Cl12 Pb3 Tl2 in #147, (0001) surface | r²SCAN+rVV10 | IE (semilocal DFT) 7.76 eV | electron affinity (semilocal DFT) 5.56 eV
F4 Na1 Tl1 in #141, element: F, temperature: 800, vacancies: 0 | PET-MAD, by classical dynamics | log10 of the F tracer diffusivity D* (or its upper limit) from 800 K MD simulations of the pristine crystal with a universal ML force field -5.87 cm²/s | log10 of the F-ion conductivity (or its upper bound) at 800 K in the defect-free crystal from MD with a universal machine-learning potential -0.46 S/cm | F diffusion activation energy E_a (defect-free crystal, universal MLIP MD) 0.73 eV
Si: silicon with 1 O and 3 H added, in charge state −1, structure a3d898 | PBEsol | total energy change from the initial state -0.20 eV
NiRuAl2 in Fm-3m | r²SCAN | formation energy per atom -0.73 eV/atom